Relaxed structures from a DFT study of P at the Σ19 (331)[1-10] symmetric tilt grain boundary in fcc Cu

They can include metastable forms and reference structures, such as a clean host or a free molecule. Learned potentials proposed many of the starting structures, and made any amorphous part.

A periodic cell (Cu223P), relaxed in r2SCAN with the first 40 atoms held:
224
Lattice="10.1135 0 0 5.0567 11.0209 0 0 0 23.4153" pbc="T T T"
Cu 6.321 10.588 0.041
Cu 8.849 10.588 0.041
Cu 11.377 10.588 0.041
Cu 13.906 10.588 0.041
Cu 3.793 7.366 0.924
Cu 6.321 7.366 0.924
Cu 8.849 7.366 0.924
Cu 11.377 7.366 0.924
Cu 2.528 1.456 1.102
Cu 5.057 1.456 1.102
Cu 7.585 1.456 1.102
Cu 10.113 1.456 1.102
Cu 3.793 3.481 1.735
Cu 6.321 3.481 1.735
Cu 8.849 3.481 1.735
Cu 11.377 3.481 1.735
Cu 5.057 9.271 1.764
Cu 7.585 9.271 1.764
Cu 10.113 9.271 1.764
Cu 12.641 9.271 1.764
Cu 2.528 3.761 21.651
Cu 5.057 3.761 21.651
Cu 7.585 3.761 21.651
Cu 10.113 3.761 21.651
Cu 6.321 8.992 21.681
Cu 8.849 8.992 21.681
Cu 11.377 8.992 21.681
Cu 13.906 8.992 21.681
Cu 5.057 6.966 22.313
Cu 7.585 6.966 22.313
Cu 10.113 6.966 22.313
Cu 12.641 6.966 22.313
Cu 1.264 1.856 22.492
Cu 3.793 1.856 22.492
Cu 6.321 1.856 22.492
Cu 8.849 1.856 22.492
Cu 3.793 5.078 23.374
Cu 6.321 5.078 23.374
Cu 8.849 5.078 23.374
Cu 11.377 5.078 23.374
Cu 5.055 5.629 2.314
Cu 7.584 5.63 2.314
Cu 10.112 5.629 2.308
Cu 12.641 5.629 2.31
Cu 1.263 0.128 2.716
Cu 3.791 0.13 2.717
Cu 6.319 0.131 2.718
Cu 8.848 0.13 2.716
Cu 3.791 7.699 3.339
Cu 6.319 7.698 3.339
Cu 8.847 7.701 3.338
Cu 11.376 7.7 3.337
Cu 2.526 2.152 3.483
Cu 5.055 2.155 3.485
Cu 7.585 2.156 3.485
Cu 10.113 2.152 3.484
Cu 3.792 4.244 4.115
Cu 6.32 4.244 4.119
Cu 8.848 4.244 4.114
Cu 11.376 4.243 4.11
Cu 5.054 9.692 4.284
Cu 7.583 9.693 4.283
Cu 10.111 9.695 4.282
Cu 12.64 9.694 4.283
Cu 5.055 6.259 4.921
Cu 7.584 6.259 4.92
Cu 10.112 6.258 4.912
Cu 12.641 6.258 4.913
Cu 1.262 0.682 5.148
Cu 3.791 0.687 5.146
Cu 6.32 0.691 5.148
Cu 8.848 0.688 5.147
Cu 11.375 8.263 5.847
Cu 2.526 2.748 5.851
Cu 5.053 2.75 5.858
Cu 10.111 2.748 5.85
Cu 7.583 2.75 5.856
Cu 6.318 8.264 5.853
Cu 8.847 8.264 5.851
Cu 13.903 8.264 5.853
Cu 11.375 4.808 6.544
Cu 3.791 4.811 6.558
Cu 6.318 4.812 6.564
Cu 8.846 4.812 6.555
Cu 5.05 10.261 6.795
Cu 7.587 10.26 6.795
Cu 10.112 10.265 6.789
Cu 12.638 10.266 6.789
Cu 5.057 6.835 7.423
Cu 7.582 6.835 7.421
Cu 10.11 6.833 7.415
Cu 12.642 6.834 7.417
Cu 1.261 1.256 7.583
Cu 3.789 1.259 7.591
Cu 6.317 1.259 7.596
Cu 8.846 1.26 7.592
Cu 2.529 3.343 8.222
Cu 5.056 3.346 8.23
Cu 7.58 3.345 8.228
Cu 10.107 3.343 8.222
Cu 6.32 8.82 8.372
Cu 8.856 8.812 8.375
Cu 11.376 8.819 8.364
Cu 13.897 8.813 8.377
Cu 11.376 5.362 8.931
Cu 3.799 5.375 8.976
Cu 6.318 5.378 8.986
Cu 8.837 5.374 8.972
Cu 5.056 10.9 9.391
Cu 7.58 10.9 9.391
Cu 10.103 10.913 9.386
Cu 12.646 10.914 9.387
Cu 1.26 2.024 9.967
Cu 3.781 2.034 9.986
Cu 6.316 2.029 9.985
Cu 8.85 2.035 9.988
Cu 5.049 7.247 9.958
Cu 7.585 7.246 9.956
Cu 10.12 7.242 9.961
Cu 12.628 7.243 9.965
Cu 2.528 4.061 10.607
Cu 5.052 4.064 10.607
Cu 7.582 4.064 10.606
Cu 10.108 4.061 10.606
Cu 6.315 9.161 10.778
Cu 8.842 9.168 10.775
Cu 11.372 9.219 10.75
Cu 13.903 9.169 10.776
P 11.369 5.891 11.562
Cu 1.27 0.422 11.744
Cu 3.763 5.941 11.705
Cu 6.315 5.936 11.684
Cu 8.867 5.94 11.704
Cu 3.802 0.422 11.754
Cu 6.328 0.434 11.764
Cu 8.852 0.423 11.757
Cu 3.816 3.641 12.641
Cu 6.324 3.637 12.629
Cu 8.83 3.64 12.64
Cu 11.38 3.731 12.654
Cu 10.12 9.534 12.803
Cu 12.636 9.533 12.804
Cu 5.058 9.552 12.807
Cu 7.586 9.552 12.806
Cu 11.381 7.417 13.32
Cu 5.061 1.736 13.481
Cu 7.586 1.735 13.483
Cu 2.522 1.763 13.457
Cu 10.127 1.763 13.459
Cu 3.821 7.533 13.484
Cu 6.324 7.533 13.455
Cu 8.827 7.534 13.483
Cu 5.068 5.379 14.036
Cu 7.577 5.379 14.033
Cu 2.567 5.36 14.117
Cu 10.079 5.362 14.112
Cu 6.324 10.891 14.414
Cu 8.851 10.883 14.414
Cu 11.379 10.872 14.421
Cu 13.91 10.882 14.415
Cu 3.797 3.3 15.057
Cu 6.323 3.309 15.052
Cu 8.85 3.3 15.055
Cu 11.38 3.307 15.059
Cu 10.131 8.834 15.166
Cu 12.631 8.835 15.167
Cu 5.065 8.871 15.203
Cu 7.584 8.871 15.201
Cu 6.323 6.774 15.836
Cu 8.845 6.775 15.849
Cu 11.38 6.768 15.819
Cu 3.801 6.776 15.85
Cu 2.53 1.312 15.99
Cu 5.059 1.311 15.991
Cu 7.586 1.31 15.991
Cu 10.115 1.311 15.991
Cu 2.531 4.751 16.643
Cu 5.061 4.753 16.634
Cu 7.585 4.753 16.632
Cu 10.115 4.752 16.641
Cu 8.857 10.315 16.846
Cu 11.379 10.316 16.847
Cu 13.901 10.316 16.848
Cu 6.323 10.327 16.859
Cu 1.265 2.743 17.564
Cu 3.793 2.745 17.562
Cu 6.322 2.744 17.562
Cu 8.85 2.745 17.561
Cu 5.058 8.265 17.57
Cu 7.586 8.264 17.569
Cu 10.117 8.261 17.557
Cu 12.64 8.262 17.558
Cu 3.793 6.2 18.279
Cu 6.321 6.199 18.274
Cu 8.849 6.2 18.278
Cu 11.378 6.201 18.272
Cu 2.532 0.742 18.496
Cu 5.057 0.743 18.495
Cu 7.585 0.743 18.494
Cu 10.11 0.742 18.496
Cu 2.528 4.179 19.135
Cu 5.058 4.178 19.133
Cu 7.586 4.178 19.133
Cu 10.114 4.179 19.134
Cu 6.321 9.755 19.302
Cu 8.85 9.753 19.299
Cu 11.378 9.754 19.297
Cu 13.905 9.753 19.3
Cu 5.056 7.666 19.936
Cu 7.583 7.666 19.936
Cu 10.112 7.666 19.931
Cu 12.64 7.667 19.932
Cu 1.264 2.183 20.075
Cu 3.792 2.186 20.076
Cu 6.321 2.185 20.076
Cu 8.85 2.186 20.076
Cu 3.792 5.639 20.7
Cu 6.321 5.638 20.7
Cu 8.849 5.639 20.701
Cu 11.377 5.639 20.699
Cu 2.529 0.119 21.104
Cu 5.058 0.118 21.102
Cu 7.585 0.119 21.101
Cu 10.113 0.119 21.104

A periodic cell (Cu223P), relaxed in r2SCAN with the first 40 atoms held:
224
Lattice="10.1135 0 0 5.0567 11.0209 0 0 0 23.4153" pbc="T T T"
Cu 6.321 10.588 0.041
Cu 8.849 10.588 0.041
Cu 11.377 10.588 0.041
Cu 13.906 10.588 0.041
Cu 3.793 7.366 0.924
Cu 6.321 7.366 0.924
Cu 8.849 7.366 0.924
Cu 11.377 7.366 0.924
Cu 2.528 1.456 1.102
Cu 5.057 1.456 1.102
Cu 7.585 1.456 1.102
Cu 10.113 1.456 1.102
Cu 3.793 3.481 1.735
Cu 6.321 3.481 1.735
Cu 8.849 3.481 1.735
Cu 11.377 3.481 1.735
Cu 5.057 9.271 1.764
Cu 7.585 9.271 1.764
Cu 10.113 9.271 1.764
Cu 12.641 9.271 1.764
Cu 2.528 3.761 21.651
Cu 5.057 3.761 21.651
Cu 7.585 3.761 21.651
Cu 10.113 3.761 21.651
Cu 6.321 8.992 21.681
Cu 8.849 8.992 21.681
Cu 11.377 8.992 21.681
Cu 13.906 8.992 21.681
Cu 5.057 6.966 22.313
Cu 7.585 6.966 22.313
Cu 10.113 6.966 22.313
Cu 12.641 6.966 22.313
Cu 1.264 1.856 22.492
Cu 3.793 1.856 22.492
Cu 6.321 1.856 22.492
Cu 8.849 1.856 22.492
Cu 3.793 5.078 23.374
Cu 6.321 5.078 23.374
Cu 8.849 5.078 23.374
Cu 11.377 5.078 23.374
Cu 5.056 5.628 2.314
Cu 7.585 5.628 2.311
Cu 10.113 5.628 2.315
Cu 12.641 5.627 2.311
Cu 1.263 0.128 2.715
Cu 3.791 0.129 2.717
Cu 6.319 0.128 2.718
Cu 8.847 0.127 2.716
Cu 3.789 7.695 3.339
Cu 6.318 7.696 3.338
Cu 8.848 7.695 3.339
Cu 11.374 7.694 3.34
Cu 10.112 2.149 3.484
Cu 2.526 2.151 3.483
Cu 5.055 2.152 3.485
Cu 7.584 2.152 3.484
Cu 3.79 4.237 4.117
Cu 6.319 4.238 4.116
Cu 8.848 4.238 4.117
Cu 11.374 4.238 4.117
Cu 5.053 9.692 4.279
Cu 7.584 9.688 4.282
Cu 10.11 9.689 4.281
Cu 12.637 9.688 4.282
Cu 7.583 6.249 4.912
Cu 12.64 6.249 4.914
Cu 5.054 6.25 4.92
Cu 10.111 6.252 4.931
Cu 1.264 0.681 5.145
Cu 3.79 0.684 5.146
Cu 6.319 0.684 5.147
Cu 8.845 0.683 5.145
Cu 3.794 8.258 5.847
Cu 6.316 8.258 5.847
Cu 2.526 2.743 5.856
Cu 5.053 2.735 5.858
Cu 7.582 2.743 5.856
Cu 10.111 2.743 5.853
Cu 8.847 8.254 5.854
Cu 11.374 8.255 5.854
Cu 3.793 4.796 6.559
Cu 6.313 4.796 6.558
Cu 8.845 4.803 6.565
Cu 11.375 4.804 6.566
Cu 5.054 10.258 6.782
Cu 7.585 10.256 6.787
Cu 10.111 10.264 6.787
Cu 12.637 10.257 6.787
Cu 5.054 6.82 7.419
Cu 7.564 6.812 7.398
Cu 10.112 6.827 7.435
Cu 12.657 6.813 7.399
Cu 1.261 1.244 7.586
Cu 3.785 1.248 7.6
Cu 6.321 1.248 7.6
Cu 8.846 1.246 7.586
Cu 2.518 3.342 8.228
Cu 5.053 3.329 8.228
Cu 7.588 3.342 8.228
Cu 10.11 3.334 8.224
Cu 6.317 8.819 8.362
Cu 8.84 8.823 8.361
Cu 11.384 8.827 8.361
Cu 13.907 8.819 8.362
Cu 3.789 5.352 8.986
Cu 6.317 5.352 8.985
Cu 8.856 5.368 9.004
Cu 11.364 5.368 9.004
Cu 5.053 10.882 9.392
Cu 7.59 10.863 9.405
Cu 10.11 10.895 9.411
Cu 12.632 10.866 9.404
Cu 5.052 7.241 9.934
Cu 7.553 7.238 9.915
P 10.11 7.247 9.897
Cu 12.665 7.24 9.914
Cu 1.268 1.993 9.959
Cu 3.785 2.01 9.982
Cu 6.316 2.01 9.983
Cu 8.835 1.994 9.959
Cu 2.521 4.034 10.61
Cu 5.053 4.034 10.609
Cu 7.584 4.035 10.611
Cu 10.11 3.976 10.622
Cu 6.318 9.143 10.785
Cu 8.861 9.074 10.805
Cu 11.355 9.078 10.803
Cu 13.898 9.143 10.785
Cu 8.861 5.963 11.637
Cu 11.354 5.963 11.635
Cu 1.264 0.415 11.746
Cu 3.796 0.38 11.73
Cu 6.324 0.38 11.733
Cu 8.857 0.415 11.747
Cu 3.781 5.934 11.66
Cu 6.32 5.933 11.661
Cu 3.797 3.664 12.639
Cu 6.319 3.663 12.639
Cu 11.383 3.694 12.65
Cu 8.846 3.692 12.651
Cu 5.056 9.556 12.808
Cu 7.584 9.553 12.81
Cu 10.113 9.562 12.836
Cu 12.642 9.553 12.812
Cu 5.058 1.738 13.443
Cu 2.531 1.751 13.445
Cu 7.587 1.751 13.446
Cu 3.793 7.532 13.44
Cu 6.32 7.533 13.439
Cu 10.116 1.764 13.453
Cu 8.845 7.535 13.465
Cu 11.381 7.534 13.466
Cu 2.53 5.398 14.028
Cu 5.057 5.39 14.027
Cu 7.584 5.398 14.026
Cu 10.114 5.406 14.029
Cu 6.32 10.897 14.414
Cu 8.844 10.896 14.424
Cu 11.385 10.896 14.424
Cu 13.909 10.898 14.414
Cu 3.793 3.314 15.043
Cu 6.322 3.314 15.043
Cu 8.85 3.315 15.049
Cu 11.38 3.316 15.048
Cu 5.058 8.867 15.187
Cu 7.582 8.869 15.195
Cu 10.115 8.87 15.205
Cu 12.648 8.869 15.196
Cu 3.794 6.777 15.826
Cu 6.321 6.777 15.826
Cu 8.849 6.779 15.839
Cu 11.379 6.779 15.839
Cu 2.527 1.327 15.986
Cu 5.057 1.326 15.983
Cu 7.588 1.326 15.986
Cu 10.114 1.326 15.985
Cu 2.53 4.76 16.625
Cu 5.058 4.758 16.627
Cu 7.586 4.76 16.624
Cu 10.114 4.759 16.624
Cu 6.32 10.332 16.851
Cu 8.849 10.333 16.857
Cu 11.379 10.333 16.856
Cu 13.909 10.332 16.851
Cu 1.264 2.755 17.56
Cu 3.792 2.754 17.558
Cu 6.321 2.753 17.558
Cu 8.85 2.754 17.56
Cu 5.057 8.268 17.56
Cu 7.586 8.269 17.564
Cu 10.114 8.27 17.57
Cu 12.642 8.269 17.564
Cu 3.793 6.204 18.269
Cu 6.321 6.203 18.269
Cu 8.849 6.203 18.273
Cu 11.378 6.203 18.273
Cu 2.527 0.752 18.497
Cu 5.056 0.753 18.495
Cu 7.586 0.752 18.495
Cu 10.113 0.752 18.496
Cu 2.528 4.185 19.128
Cu 5.056 4.183 19.131
Cu 7.585 4.184 19.129
Cu 10.113 4.186 19.13
Cu 6.32 9.758 19.299
Cu 8.849 9.76 19.302
Cu 11.377 9.76 19.302
Cu 13.906 9.758 19.298
Cu 5.055 7.668 19.931
Cu 7.583 7.667 19.932
Cu 10.111 7.668 19.934
Cu 12.64 7.668 19.932
Cu 1.263 2.192 20.076
Cu 3.791 2.191 20.076
Cu 6.321 2.191 20.075
Cu 8.848 2.192 20.076
Cu 3.792 5.641 20.698
Cu 6.32 5.641 20.698
Cu 8.848 5.64 20.7
Cu 11.377 5.64 20.7
Cu 2.528 0.12 21.104
Cu 5.057 0.121 21.103
Cu 7.586 0.121 21.101
Cu 10.113 0.121 21.102

A periodic cell (Cu223P), relaxed in r2SCAN with the first 40 atoms held:
224
Lattice="10.1135 0 0 5.0567 11.0209 0 0 0 23.4153" pbc="T T T"
Cu 6.321 10.588 0.041
Cu 8.849 10.588 0.041
Cu 11.377 10.588 0.041
Cu 13.906 10.588 0.041
Cu 3.793 7.366 0.924
Cu 6.321 7.366 0.924
Cu 8.849 7.366 0.924
Cu 11.377 7.366 0.924
Cu 2.528 1.456 1.102
Cu 5.057 1.456 1.102
Cu 7.585 1.456 1.102
Cu 10.113 1.456 1.102
Cu 3.793 3.481 1.735
Cu 6.321 3.481 1.735
Cu 8.849 3.481 1.735
Cu 11.377 3.481 1.735
Cu 5.057 9.271 1.764
Cu 7.585 9.271 1.764
Cu 10.113 9.271 1.764
Cu 12.641 9.271 1.764
Cu 2.528 3.761 21.651
Cu 5.057 3.761 21.651
Cu 7.585 3.761 21.651
Cu 10.113 3.761 21.651
Cu 6.321 8.992 21.681
Cu 8.849 8.992 21.681
Cu 11.377 8.992 21.681
Cu 13.906 8.992 21.681
Cu 5.057 6.966 22.313
Cu 7.585 6.966 22.313
Cu 10.113 6.966 22.313
Cu 12.641 6.966 22.313
Cu 1.264 1.856 22.492
Cu 3.793 1.856 22.492
Cu 6.321 1.856 22.492
Cu 8.849 1.856 22.492
Cu 3.793 5.078 23.374
Cu 6.321 5.078 23.374
Cu 8.849 5.078 23.374
Cu 11.377 5.078 23.374
Cu 5.055 5.63 2.312
Cu 7.584 5.63 2.312
Cu 10.113 5.629 2.311
Cu 12.64 5.628 2.31
Cu 1.263 0.126 2.719
Cu 3.791 0.129 2.716
Cu 6.32 0.13 2.718
Cu 8.848 0.129 2.717
Cu 3.788 7.7 3.337
Cu 6.317 7.705 3.336
Cu 8.847 7.7 3.337
Cu 11.375 7.703 3.336
Cu 2.525 2.148 3.488
Cu 10.113 2.148 3.488
Cu 5.054 2.15 3.487
Cu 7.584 2.151 3.486
Cu 3.791 4.237 4.107
Cu 6.319 4.238 4.118
Cu 8.847 4.239 4.105
Cu 11.375 4.238 4.123
Cu 5.051 9.693 4.285
Cu 7.586 9.692 4.284
Cu 10.111 9.694 4.281
Cu 12.639 9.695 4.282
Cu 5.058 6.26 4.909
Cu 7.58 6.26 4.908
Cu 10.112 6.256 4.911
Cu 12.638 6.255 4.912
Cu 1.263 0.678 5.155
Cu 3.79 0.683 5.154
Cu 6.319 0.68 5.153
Cu 8.848 0.684 5.154
Cu 6.318 8.27 5.847
Cu 2.526 2.738 5.861
Cu 5.057 2.732 5.859
Cu 7.578 2.732 5.859
Cu 10.111 2.737 5.86
Cu 8.851 8.262 5.852
Cu 11.376 8.271 5.851
Cu 13.899 8.262 5.853
Cu 3.812 4.798 6.525
Cu 8.823 4.797 6.523
Cu 6.317 4.803 6.553
Cu 11.375 4.803 6.557
Cu 5.054 10.261 6.798
Cu 7.584 10.26 6.799
Cu 10.107 10.266 6.796
Cu 12.644 10.265 6.796
Cu 5.059 6.838 7.404
Cu 7.579 6.837 7.403
Cu 10.112 6.829 7.405
Cu 12.64 6.831 7.406
Cu 1.261 1.244 7.62
Cu 3.784 1.248 7.619
Cu 6.318 1.239 7.615
Cu 8.851 1.248 7.619
Cu 2.524 3.336 8.226
Cu 5.055 3.326 8.226
Cu 7.58 3.325 8.226
Cu 10.11 3.333 8.226
Cu 6.32 8.828 8.374
Cu 8.854 8.814 8.377
Cu 13.9 8.816 8.378
Cu 11.377 8.853 8.38
Cu 3.818 5.363 8.94
Cu 8.819 5.363 8.938
P 11.374 5.377 8.912
Cu 6.318 5.364 8.961
Cu 5.051 10.881 9.428
Cu 7.585 10.881 9.428
Cu 10.108 10.89 9.43
Cu 12.642 10.89 9.431
Cu 5.053 7.231 9.924
Cu 7.582 7.231 9.923
Cu 10.125 7.184 9.928
Cu 12.623 7.183 9.928
Cu 1.26 2.021 10.026
Cu 3.773 2.045 10.007
Cu 6.316 2.025 10.002
Cu 8.859 2.046 10.01
Cu 2.506 4.14 10.571
Cu 5.051 4.072 10.594
Cu 7.584 4.073 10.593
Cu 10.13 4.14 10.569
Cu 6.315 9.12 10.796
Cu 8.859 9.096 10.799
Cu 11.371 9.103 10.804
Cu 13.884 9.093 10.801
Cu 3.797 0.395 11.741
Cu 6.324 0.399 11.748
Cu 8.853 0.393 11.743
Cu 6.316 5.946 11.666
Cu 3.81 5.957 11.7
Cu 8.822 5.956 11.697
Cu 1.269 0.392 11.761
Cu 11.372 5.974 11.785
Cu 3.775 3.645 12.596
Cu 6.323 3.648 12.615
Cu 8.872 3.642 12.592
Cu 11.38 3.637 12.605
Cu 5.054 9.542 12.816
Cu 7.589 9.542 12.815
Cu 10.114 9.553 12.822
Cu 12.64 9.553 12.823
Cu 2.531 1.737 13.458
Cu 5.055 1.745 13.452
Cu 7.591 1.744 13.451
Cu 10.116 1.735 13.459
Cu 3.788 7.535 13.472
Cu 6.322 7.524 13.451
Cu 8.856 7.534 13.47
Cu 11.379 7.558 13.51
Cu 2.53 5.377 14.031
Cu 5.058 5.375 14.023
Cu 7.586 5.375 14.021
Cu 10.113 5.376 14.03
Cu 6.323 10.882 14.422
Cu 8.849 10.887 14.424
Cu 11.379 10.892 14.425
Cu 13.91 10.886 14.425
Cu 3.794 3.312 15.028
Cu 6.323 3.309 15.036
Cu 8.852 3.312 15.026
Cu 11.38 3.308 15.033
Cu 5.062 8.862 15.201
Cu 7.585 8.861 15.2
Cu 10.112 8.874 15.215
Cu 12.648 8.874 15.216
Cu 3.794 6.769 15.834
Cu 6.322 6.767 15.828
Cu 8.851 6.769 15.833
Cu 11.379 6.771 15.848
Cu 2.529 1.323 15.987
Cu 5.057 1.323 15.986
Cu 7.588 1.323 15.985
Cu 10.115 1.323 15.987
Cu 2.53 4.749 16.622
Cu 5.059 4.749 16.623
Cu 7.587 4.749 16.622
Cu 10.115 4.749 16.622
Cu 6.322 10.33 16.858
Cu 8.848 10.332 16.861
Cu 11.379 10.334 16.863
Cu 13.91 10.331 16.86
Cu 6.322 2.749 17.558
Cu 1.265 2.75 17.558
Cu 3.793 2.751 17.555
Cu 8.851 2.75 17.556
Cu 5.058 8.265 17.566
Cu 7.586 8.264 17.566
Cu 10.114 8.265 17.573
Cu 12.643 8.266 17.573
Cu 3.793 6.197 18.269
Cu 6.321 6.198 18.267
Cu 8.849 6.196 18.269
Cu 11.378 6.197 18.273
Cu 2.527 0.752 18.499
Cu 5.056 0.751 18.498
Cu 7.586 0.751 18.498
Cu 10.114 0.751 18.5
Cu 2.529 4.181 19.129
Cu 5.057 4.18 19.13
Cu 7.585 4.18 19.13
Cu 10.113 4.181 19.13
Cu 6.321 9.757 19.302
Cu 8.849 9.758 19.304
Cu 11.378 9.758 19.304
Cu 13.906 9.758 19.302
Cu 5.055 7.665 19.931
Cu 7.584 7.665 19.932
Cu 10.112 7.665 19.934
Cu 12.641 7.665 19.935
Cu 1.263 2.191 20.077
Cu 3.792 2.191 20.076
Cu 6.32 2.189 20.076
Cu 8.849 2.19 20.077
Cu 3.792 5.639 20.697
Cu 6.321 5.64 20.697
Cu 8.849 5.639 20.698
Cu 11.377 5.638 20.699
Cu 2.528 0.121 21.104
Cu 5.057 0.12 21.104
Cu 7.585 0.12 21.104
Cu 10.114 0.121 21.105

A slab (Cu223P), relaxed in r2SCAN with the first 40 atoms held:
224
Lattice="10.1135 0 0 5.0567 11.0209 0 0 0 35.09" pbc="T T F"
Cu 2.552 3.727 16.193
Cu 5.08 3.727 16.193
Cu 7.609 3.727 16.193
Cu 10.136 3.727 16.193
Cu 6.344 9.017 16.222
Cu 8.873 9.017 16.222
Cu 11.401 9.017 16.222
Cu 13.929 9.017 16.222
Cu 5.08 7.002 16.866
Cu 7.609 7.002 16.866
Cu 10.136 7.002 16.866
Cu 12.665 7.002 16.866
Cu 1.288 1.802 16.977
Cu 3.816 1.802 16.977
Cu 6.344 1.802 16.977
Cu 8.873 1.802 16.977
Cu 3.816 5.092 17.889
Cu 6.344 5.092 17.889
Cu 8.873 5.092 17.889
Cu 11.401 5.092 17.889
Cu 6.344 10.6 18.014
Cu 8.873 10.6 18.014
Cu 11.401 10.6 18.014
Cu 13.929 10.6 18.014
Cu 3.816 7.354 18.901
Cu 6.344 7.354 18.901
Cu 8.873 7.354 18.901
Cu 11.401 7.354 18.901
Cu 2.552 1.525 19.023
Cu 5.08 1.525 19.023
Cu 7.609 1.525 19.023
Cu 10.136 1.525 19.023
Cu 3.816 3.534 19.698
Cu 6.344 3.534 19.698
Cu 8.873 3.534 19.698
Cu 11.401 3.534 19.698
Cu 5.08 9.261 19.727
Cu 7.609 9.261 19.727
Cu 10.136 9.261 19.727
Cu 12.665 9.261 19.727
Cu 1.293 0.405 6.469
Cu 3.821 0.405 6.469
Cu 6.35 0.406 6.469
Cu 8.878 0.405 6.469
Cu 5.086 5.934 6.472
Cu 7.614 5.934 6.472
Cu 10.143 5.934 6.472
Cu 12.671 5.934 6.472
Cu 3.822 3.913 7.163
Cu 6.35 3.913 7.163
Cu 8.879 3.913 7.163
Cu 11.407 3.913 7.163
Cu 5.085 9.421 7.18
Cu 7.614 9.421 7.179
Cu 10.142 9.421 7.178
Cu 12.67 9.421 7.178
Cu 2.556 1.915 7.945
Cu 5.084 1.915 7.944
Cu 7.613 1.915 7.945
Cu 10.141 1.915 7.945
Cu 3.82 7.435 7.966
Cu 6.349 7.435 7.965
Cu 8.877 7.435 7.965
Cu 11.405 7.435 7.965
Cu 2.555 5.365 8.824
Cu 5.084 5.365 8.823
Cu 7.612 5.364 8.824
Cu 10.14 5.365 8.824
Cu 6.347 10.882 8.837
Cu 8.876 10.881 8.836
Cu 11.404 10.881 8.836
Cu 13.932 10.881 8.836
Cu 3.819 3.308 9.615
Cu 6.347 3.308 9.615
Cu 8.876 3.308 9.615
Cu 11.404 3.308 9.616
Cu 5.083 8.852 9.645
Cu 7.611 8.852 9.645
Cu 10.14 8.851 9.644
Cu 12.668 8.851 9.644
Cu 3.819 6.822 10.443
Cu 6.347 6.821 10.442
Cu 8.875 6.822 10.443
Cu 11.404 6.822 10.443
Cu 2.555 1.294 10.456
Cu 5.083 1.294 10.456
Cu 7.611 1.294 10.456
Cu 10.14 1.295 10.456
Cu 2.554 4.756 11.24
Cu 5.083 4.756 11.239
Cu 7.611 4.756 11.239
Cu 10.139 4.756 11.24
Cu 6.347 10.309 11.304
Cu 8.876 10.309 11.304
Cu 11.404 10.309 11.304
Cu 13.932 10.309 11.304
Cu 1.29 2.72 12.087
Cu 3.819 2.72 12.087
Cu 6.347 2.72 12.087
Cu 8.875 2.72 12.087
Cu 5.083 8.29 12.099
Cu 7.611 8.29 12.099
Cu 10.139 8.291 12.098
Cu 12.668 8.291 12.098
Cu 3.818 6.218 12.857
Cu 6.346 6.218 12.856
Cu 8.874 6.218 12.856
Cu 11.403 6.217 12.856
Cu 2.554 0.716 12.972
Cu 5.082 0.716 12.971
Cu 7.61 0.716 12.971
Cu 10.138 0.716 12.971
Cu 2.554 4.17 13.688
Cu 5.083 4.171 13.687
Cu 7.611 4.171 13.687
Cu 10.139 4.17 13.687
Cu 6.346 9.751 13.807
Cu 8.875 9.751 13.807
Cu 11.403 9.751 13.807
Cu 13.931 9.751 13.807
Cu 5.084 7.678 14.486
Cu 7.612 7.679 14.486
Cu 10.141 7.678 14.486
Cu 12.669 7.678 14.485
Cu 1.291 2.159 14.575
Cu 3.82 2.16 14.575
Cu 6.348 2.159 14.575
Cu 8.876 2.159 14.575
Cu 3.819 5.635 15.27
Cu 6.347 5.636 15.271
Cu 8.875 5.635 15.27
Cu 11.403 5.635 15.27
Cu 2.553 0.103 15.59
Cu 5.082 0.102 15.591
Cu 7.61 0.103 15.591
Cu 10.138 0.103 15.59
Cu 5.08 5.65 20.298
Cu 7.609 5.65 20.298
Cu 10.138 5.647 20.294
Cu 12.665 5.647 20.296
Cu 1.289 0.156 20.625
Cu 3.816 0.157 20.625
Cu 6.345 0.158 20.622
Cu 8.875 0.158 20.625
Cu 3.813 7.696 21.322
Cu 6.343 7.696 21.322
Cu 8.874 7.696 21.321
Cu 11.4 7.694 21.319
Cu 2.55 2.19 21.418
Cu 5.079 2.192 21.418
Cu 7.609 2.192 21.417
Cu 10.138 2.19 21.418
Cu 3.813 4.268 22.093
Cu 6.343 4.273 22.094
Cu 8.872 4.27 22.092
Cu 11.399 4.263 22.095
Cu 5.079 9.71 22.218
Cu 7.609 9.71 22.217
Cu 10.137 9.711 22.21
Cu 12.664 9.711 22.211
Cu 5.077 6.259 22.923
Cu 7.609 6.259 22.922
Cu 10.135 6.256 22.918
Cu 12.664 6.256 22.917
Cu 1.286 0.731 23.047
Cu 3.815 0.734 23.045
Cu 6.344 0.733 23.04
Cu 8.872 0.732 23.044
Cu 2.556 2.792 23.81
Cu 5.081 2.803 23.804
Cu 7.608 2.803 23.804
Cu 10.133 2.792 23.811
Cu 3.812 8.263 23.816
Cu 6.345 8.261 23.819
Cu 8.877 8.263 23.817
Cu 11.401 8.261 23.811
Cu 3.816 4.827 24.583
Cu 6.344 4.83 24.589
Cu 8.872 4.827 24.582
Cu 11.401 4.825 24.574
Cu 5.08 10.3 24.67
Cu 7.606 10.3 24.67
Cu 10.132 10.302 24.661
Cu 12.667 10.301 24.661
Cu 5.081 6.826 25.437
Cu 7.608 6.826 25.437
Cu 10.136 6.824 25.431
Cu 12.667 6.824 25.43
Cu 1.287 1.315 25.471
Cu 3.826 1.309 25.478
Cu 6.345 1.328 25.458
Cu 8.861 1.309 25.477
Cu 2.55 3.377 26.223
Cu 5.074 3.39 26.226
Cu 7.614 3.39 26.225
Cu 10.137 3.377 26.222
Cu 11.4 8.856 26.243
Cu 6.343 8.857 26.273
Cu 8.86 8.856 26.266
Cu 13.941 8.856 26.265
Cu 3.811 5.439 27.102
Cu 6.345 5.435 27.101
Cu 8.878 5.439 27.102
Cu 11.401 5.413 27.078
Cu 5.067 10.921 27.165
Cu 7.621 10.921 27.165
Cu 10.163 10.927 27.174
Cu 12.637 10.926 27.173
Cu 1.287 1.918 27.896
Cu 3.818 1.928 27.893
Cu 8.871 1.928 27.892
Cu 6.344 1.972 27.876
Cu 5.073 7.41 27.919
Cu 7.617 7.41 27.919
Cu 10.151 7.391 27.921
Cu 12.653 7.391 27.921
Cu 2.55 3.937 28.585
Cu 10.138 3.936 28.585
Cu 5.074 3.954 28.596
Cu 7.615 3.954 28.595
P 11.402 9.323 28.565
Cu 6.346 9.41 28.626
Cu 8.94 9.41 28.657
Cu 13.865 9.409 28.657
